Computed values

wurtzite AlN (P63mc), Be on Al's site next to Zn on Al's site, charge +1, spin 3/2, about Cs symmetry, nucleus: Al with 4 N at 1.87 to 1.89 Å, 1.89 Å from the atom with the most spin
functional: DD-PBE0 on HSE06 geometries
remark: a lower, rearranged state exists; a state with opposed spins is lower; the ground state is unsure
²⁷Al quadrupolar coupling constant: 4.16 MHz
Voronoi spin population of the atom: -0.002 electrons

alpha-Al2O3, Cl_O–Zr_Al, charge 0, spin 1, about C1 symmetry, nucleus: Al with 6 O at 1.85 to 2.01 Å, 3.47 Å from the atom with the most spin
functional: r2SCAN on HSE06 geometries
remark: the ground state is unsure
²⁷Al quadrupolar coupling constant: -6.00 MHz
Voronoi spin population of the atom: 0.005 electrons